Task: estimate the DFT (r2SCAN) result for Ni12H [P-3m1].
Answer: net magnetic moment 0.6 μB/atom

Q: What does DFT (r2SCAN) give for Ba2TcO4 [I4/mmm]?
A: The formation energy is -2.6 eV/atom.

Q: What does DFT (r2SCAN) give for TlHgSeS [C2]?
A: The electronic permittivity by r2SCAN is 7.75.

Task: estimate the DFT (PBE) result for LiYbAs [P63/mmc].
Answer: formation energy -1.0 eV/atom